DFT results

transition-state theory on rev-vdW-DF2//r²SCAN+rVV10 predicts that the reaction Ru(chd)(CO)3 → Ru(chd)(CO)2* + CO (Ru(chd)(CO)3 = tricarbonyl(1,3-cyclohexadiene)ruthenium) on β-Si<sub>3</sub>N<sub>4</sub>(0001) with surface group densities of 6.0 nm⁻² (OH) and 6.0 nm⁻² (NH) (1.50 nm² surface unit cell, gas-phase pressure of 10 Pa) (remark: this method missed its lab check on sticking probabilities; the slab has a lower form) has an Arrhenius activation energy at 250 °C, relative to the adsorbed state of 1.52 eV, a log10 of the forward rate constant from the adsorbed state (s⁻¹) at 250 °C of -1.4, a common logarithm of the rate coefficient for the reverse process (per second) at 250 °C of 10.9 and a log10 of the probability of reaction per gas-surface collision at 250 °C of -15.3. r²SCAN predicts that the fcc Cu(111) / 7 atomic planes of hcp Ti(0001) / fcc Cu(111) junction (listed from the bottom up, matched at 4:3:4 surface cells, strained by up to 0.4%, each crystal's close-packed rows turned from the last one's by 30° then 30°, the two leads twinned) (remark: an idealized interface) has an out-of-plane separation Δz between adjacent Ti and lower Cu layers of 2.27 Å and a minimum Cu-Ti distance between the bottom Cu layer and the Ti layer of 2.49 Å. B2GP-PLYP-D3(BJ)//ωB97X-D3(BJ) predicts that the gas-phase dissociative ionization e⁻ + Pd(allyl)H → Pd(allyl)⁺ + H + 2 e⁻ (remark: not checked against measurements) has a 0 K thermochemical threshold energy of 8.97 eV. r²SCAN gives W diffusion by exchange with a vacancy in NbN in P-6m2, hexagonal (on the Nb sublattice, in a pair with one Nb vacancy) a q<sub>Bader</sub>(W) at the transition state of 1.51 e, a magnetic moment of W at the transition state of 0.04 Bohr magnetons, a relaxation volume ΔV<sub>rel</sub> at the transition state of -3.5 Å^3 and a closest W-N contact in the saddle-point configuration of 2.12 Å. PBEsol + Boltzmann transport with a constant mean free path predicts that rock salt SnP (DFT-r2SCAN optimised crystal structure) (remark: the same calculation in r2SCAN missed its lab check) has an ordinary R<sub>H</sub> at 295 K (low-field limit, negative if electron-like) of -2.32 ×10⁻¹⁰ m³/C. r²SCAN gives interstitial O near the interface of amorphous HfO2 on amorphous InGaZn4O7 (0.5 Å into the amorphous InGaZn4O7 from interface 1, bonded to 1 Ga + 1 Hf + 1 O at charge 0, bonded to 1 Ga + 1 Hf + 2 Zn at charge -2) (remark: one site in one model; the same calculation in HSE06 missed its lab check) a U_eff (q = -1) of -0.05 eV. rev-vdW-DF2//r²SCAN+rVV10 gives the reaction OH* → O* + H* (decomposition of an adsorbed fragment; the group's H moves to a surface Si atom that is two bonds from its site, and its O atom bonds to a surface Si atom that is bonded to its site) at the two atoms of one dimer (Si-OH and Si-H) on otherwise clean silicon (001)-(2×1) surface (2.36 nm² surface cell) (remark: not checked against measurements) a reaction energy of 0.13 eV and a reaction energy to the product, at the best site found of -0.65 eV. rev-vdW-DF2 gives solid Hf(C5Me5)(C6H13N2)(Me)2 (C6H13N2 has SMILES CCN=C(C)[N-]CC) (molecular crystal, space group P212121, 4 formula units per primitive cell) a volumetric mass density of 1.593 g/cm^3, a length of the shortest crystallographic axis of 8.016 Å, an intermediate lattice parameter of 15.214 Å and a length of the longest crystallographic axis of 15.629 Å. transition-state theory on r²SCAN+rVV10 predicts that MoO2Br2 adsorbed on a full inhibitor layer of bis(dimethylamino)dimethylsilane (bound by SiMe2(NMe2)2 + H* → SiC4H12N* + C2H7N; 1.8 per nm²) on a-Al<sub>2</sub>O<sub>3</sub> with an OH site density of 7.2 sites/nm² (1.11 nm² surface unit cell, gas-phase pressure of 10 Pa) (remark: not checked against measurements; one patch of a glass that a learned potential made; the slab has a lower form; with estimated vibrations) has a log₁₀ of the equilibrium fractional surface coverage of the undissociated molecule at 400 °C, reactions excluded of -4.2. PBE0-D3(BJ)//ωB97X-D3(BJ) gives the gas-phase dissociative ionization e⁻ + SiF(NMe2) → SiF + NMe2⁺ + 2 e⁻ (remark: not checked against measurements; a ground state's spin is unsure; the ion is taken intact, though it has a lower isomer) a 0 K thermochemical threshold energy of 12.72 eV. HSE06 predicts that interstitial Ti in HfZrO4 in P21 (an ordered alloy) (remark: this charge state isn't settled) has a nearest-neighbour Ti–O distance, charge state +4 of 1.88 Å, a nearest-neighbour Ti–O distance, charge state +3 of 1.92 Å, a nearest-neighbour Ti–O distance, charge state +2 of 1.93 Å, a nearest-neighbour Ti–O distance, charge state +1 of 1.95 Å and a nearest-neighbour Ti–O distance, charge state 0 of 2.03 Å. r²SCAN+rVV10 predicts that pyridine adsorbed on dried amorphous SiO2, with strained, exposed Si and 1.4 free OH per nm² (molecular adsorption, coverage 0.69 nm⁻²) (remark: one small patch, and a learned potential made the glass; the surface is metastable, as it has a lower form) has a shortest bond from adsorbate N to surface Si of 1.89 Å and a largest change in C-N bond length on adsorption of 0.010 Å. r²SCAN+rVV10//rev-vdW-DF2 predicts that *CH<sub>2</sub>NH → *CH<sub>2</sub> + *NH on the Si-terminated (112) facet of tetragonal-phase MoSi<sub>2</sub> (remark: the same calculation in rev-vdW-DF2 missed its lab check; the surface itself rearranges) has an activation energy from the adsorbed reactant of 1.50 eV and an apparent activation energy relative to the gas-phase reactant of -0.48 eV. r²SCAN gives an O atom (bonded to 2 In and 1 Ga; 3.06 Å from the defect) at an O vacancy (charge +2; the missing O was bonded to 1 In and 2 Ga; nearest metals Ga at 1.8 Å, In at 2.3 Å, Ga at 2.7 Å, Ga at 2.8 Å and In at 3.2 Å) in amorphous oxide of In and Ga in the atomic ratio 1:1 (remark: not checked against measurements; a learned potential made the glass; includes a lasting rearrangement of the glass; without the cell's charged background, about 0.2 eV higher per unit of positive charge; with the core hole its sign may differ) an O 1s binding energy shift without final-state effects, relative to the O average in the defect-free film of -0.51 eV and an initial-state ΔBE(O 1s) vs. the same atom without the defect of -0.10 eV. RPBE//r²SCAN+rVV10 predicts that the reaction O-H* + O-Hf(NEtMe)3* → (O)2Hf(NEtMe)2* + HNEtMe (later ligand exchange; following O-H* + Hf(NEtMe)4 → O-Hf(NEtMe)3* + HNEtMe; the grafted Hf is bonded to two O and one OH of the surface) on amorphous HfO<sub>2</sub> surface bearing 6.7 OH groups per nm² (1.19 nm² surface cell) (remark: r2SCAN+rVV10 missed its lab check on barriers; one patch of a glass that a learned potential made; other bonds change too) has an overall reaction barrier, maximum energy rise from any state to a subsequent state, including product desorption of 0.03 eV. transition-state theory on optB88-vdW//r²SCAN+rVV10 gives the reaction MoO2Br2 → MoO2Br* + Br* at a full inhibitor layer of acetylacetone (enol) (bound by Hacac → C5H7O2* + ½ H2; 3.4 per nm²) on clean TiN(100) (1.78 nm² surface unit cell, gas-phase pressure of 10 Pa) (remark: not checked against measurements; from a constrained structure, not a true saddle; its electronic state is in doubt; with estimated vibrations) a common logarithm of the rate coefficient for the reverse process (per second) at 400 °C of 7.8. RPA+rSE@PBEsol//r²SCAN+rVV10 predicts that NH<sub>3</sub> on the chlorinated rutile TiO<sub>2</sub>(110) surface carrying 2.6 terminal and 2.6 bridging Cl atoms per nm² (molecular adsorption, coverage 0.87 nm⁻²) (remark: not checked against measurements; depends on the slab's thickness) has an adsorption energy (negative if bound) of -1.65 eV. HISS gives H interstitial near the amorphous HfO<sub>2</sub>/amorphous In<sub>3</sub>GaZn<sub>2</sub>O<sub>8</sub> interface (within amorphous In<sub>3</sub>GaZn<sub>2</sub>O<sub>8</sub>, 6.3 Å off interface 1, attached to 1 O in charge state q = +1, to 2 In in charge state q = -1) (remark: one site in one model; its depth differs with its charge; the same calculation in HSE06 missed its lab check) a U_eff (q = 0) of -4.25 eV. r²SCAN+rVV10//rev-vdW-DF2 predicts that the Cu(111)-mediated cleavage BH<sub>2</sub>N(C(CH<sub>3</sub>)(NCH(CH<sub>3</sub>)<sub>2</sub>))(CH(CH<sub>3</sub>)<sub>2</sub>)_ads → iPr-amd_ads + BH<sub>2</sub>_ads (iPr-amd: N,N'-diisopropylacetamidinate) (remark: the same calculation in rev-vdW-DF2 missed its lab check) has an activation energy from the adsorbed reactant of 1.15 eV and an apparent activation energy relative to the gas-phase reactant of -0.48 eV. ωB97M-V//ωB97X-D3(BJ) predicts that gaseous Hhfac (name: hexafluoroacetylacetone (enol)) has a proportion of C 2p character in the vertically ionised molecular orbital of 59 %, a proportion of O 2p character in the vertically ionised molecular orbital of 36 % and a root-mean-square radius of the orbital emptied on vertical ionisation of 1.6 Å. PBEsol gives Sn migration by the vacancy mechanism in Al in Fm-3m (path: the lowest for long-range travel, on Al's site, paired with a vacancy of Al) (remark: this method missed its lab check) a lowest principal value of the migration dipole tensor, P<sub>saddle</sub> − ⟨P<sub>ground</sub>⟩ with the ground state averaged over its orientations (positive when it dilates the lattice) of -0.4 eV, an intermediate principal value of the saddle-point elastic dipole tensor relative to the orientation-averaged ground state (positive = expansive) of 1.3 eV and a max. principal value of the migration dipole tensor, transition state minus orientational average of the ground state (> 0 for expansion) of 4.9 eV. r²SCAN with HSE06 band edges predicts that Pd replacing Ga (Pd<sub>Ga</sub>) in GaAs (remark: a lower state may be missing; a further charge may be stable) has a maximum stable charge state of 0.00 e. HSE06 on r²SCAN geometries predicts that an In atom (bonded to 6 O; 2.60 Å from the defect) at interstitial H (charge -1; as a hydroxyl; nearest metals Zn at 2.2 Å, In at 2.4 Å, In at 2.6 Å, In at 2.7 Å and Ga at 3.0 Å) in amorphous In-Ga-Zn oxide (In:Ga:Zn = 3:1:2) (remark: such values missed their lab check, which had only other elements; a learned potential made the glass; metals trap two of the electrons, and in HSE06 such forms are almost never as stable as charge +1) has a C_Q (e²qQ/h) of ¹¹⁵In of -228 MHz. scalar-relativistic Hartree-Fock predicts that a pair of neutral Pd and Pt atoms in vacuum (lowest potential curve found, separated-atom asymptote set to zero) (remark: not checked against measurements; lacks spin-orbit coupling, which matters here) has a potential energy of interaction with the atoms 1.1 Å apart of 167.2 eV, a potential energy of interaction with the atoms 1.2 Å apart of 107.1 eV, a potential energy of interaction with the atoms 1.3 Å apart of 69.05 eV, a potential energy of interaction with the atoms 1.4 Å apart of 45.06 eV, a potential energy of interaction with the atoms 1.5 Å apart of 29.28 eV and a potential energy of interaction with the atoms 1.6 Å apart of 18.73 eV. r²SCAN+rVV10 predicts that Te-doped anatase TiO<sub>2</sub> (3 Te replacing Ti per 8 f.u.) (single stress-free SQS cell, P1, axes as in undistorted anatase, a ≤ b) (remark: not checked against measurements; the anatase cell is partly reconstructed; the cell is polar, so this may be a frozen ferroelectric's response; includes local shifts around the defects) has an ionic contribution to the polarization based on formal charges of 12.0 μC/cm². HSE06 gives interstitial N in BN in F-43m (charge 0, spin 1/2, about D2 symmetry, nucleus: B with 4 N at 1.54 to 1.58 Å, 2.5 Å from the atom with the most spin, mean of 4 alike) (remark: in a test radical the isotropic part was over 25% off the all-electron value) a ¹¹B isotropic HFCC of 0.54 MHz and a dipolar hyperfine coupling T of ¹¹B (A∥ = a<sub>iso</sub> + 2T) of 0.92 MHz. binary-encounter-Bethe (BEB) theory on Hartree-Fock orbitals with an ωB97M-V threshold gives gaseous BH3(AsH3) (name: (arsine)trihydridoboron) (remark: not checked against measurements) a total electron ionization cross section at 100 eV of 7.57 Å², a total electron ionization cross section at 200 eV of 5.65 Å², a total electron ionization cross section at 500 eV of 3.15 Å² and a total electron ionization cross section at 1000 eV of 1.87 Å². ωB97M-V//ωB97X-D3(BJ) gives gaseous ReI5 (name: rhenium pentaiodide) (remark: not checked against measurements; includes a large, rough spin-orbit shift; spin-contaminated) a first vertical ionization energy of 8.40 eV. RPBE//rev-vdW-DF2 gives the reaction CHC* → C2* + H* on Co/Si-terminated CoSi2(110) (remark: not checked against measurements) a reaction energy relative to isolated adsorbed species, without coadsorbate interactions of 0.49 eV. r²SCAN predicts that the nearest metal to an H on metal at an O vacancy holding two H (charge 0) in amorphous InGaZnO4 (remark: such values missed their lab check; a learned potential made the glass; some sites aren't minima in HSE06; some sites include a lasting rearrangement of the glass) has a mean absolute ⁶⁷Zn quadrupolar coupling constant C_Q over 14 sites where that atom is Zn of 18.1 MHz, a smallest absolute ⁶⁷Zn quadrupole coupling constant C_Q among 14 sites occupied by Zn of 11.0 MHz, an upper end of the range of ⁶⁷Zn C_Q magnitudes across 14 sites occupied by zinc of 33.9 MHz, a variability (1 SD) in the magnitude of the ⁶⁷Zn QCC (C_Q) across 14 Zn-occupied sites of 6.9 MHz, a size of the quadrupole coupling C_Q of ⁶⁷Zn (mean over the 8 sites where it's bonded to 3 O and 1 H) of 19.0 MHz and a size of the quadrupole coupling C_Q of ⁶⁷Zn (mean over the 3 sites where it's bonded to 4 O and 1 H) of 14.1 MHz. optB88-vdW//r²SCAN+rVV10 gives the reaction Ti(NMe2)4 → C8H23N4Ti* + H* (by C-H scission; Ti(NMe2)4 = tetrakis(dimethylamido)titanium) at a full inhibitor layer of butanethiol (bound by BuSH → C4H9S* + ½ H2; 5.7 per nm²) on pristine Ru(0001) (1.57 nm² supercell) (remark: not checked against measurements; a surface atom is drawn up, over an unknown barrier; from a constrained structure, not a true saddle) a saddle-point energy relative to the isolated reactants of 4.23 eV, a surface reaction barrier starting from the adsorbed state of 5.04 eV and an increase in TS energy caused by the inhibitor, relative to the uninhibited surface, each at its best site of 6.76 eV. HSE06 on r²SCAN+rVV10 geometries predicts that Al<sub>0.75</sub>Sc<sub>0.25</sub>N (wurtzite), Y content 8.33% of cation sites ((0001) film, equibiaxial strain +3%, one SQS realization (Al<sub>32</sub>Sc<sub>12</sub>Y<sub>4</sub>N<sub>48</sub>), lowest unconstrained path found for polarization switching in 48 f.u.) (remark: not checked against measurements) has a ferroelectric switching barrier of 43.2 meV per formula unit.